Computed values

Ba-Pd-Hg-In compound BaPdHgIn (space group R3m) by DFT (r2SCAN) => density 8.007 g/cm³, mean distance to the nearest neighbour 2.943 Å, lattice constant a 4.779 Å, lattice constant c 17.59 Å, mean distance from the Hg site to its 6 nearest neighbours 2.900 Å
cesium calcium magnesium fluoride Cs₂CaMgF₆ (space group Fm3̄m) by r2SCAN+D3(BJ) (remark: doubtful) => hole mass (harmonic mean over directions) 1.965 m_e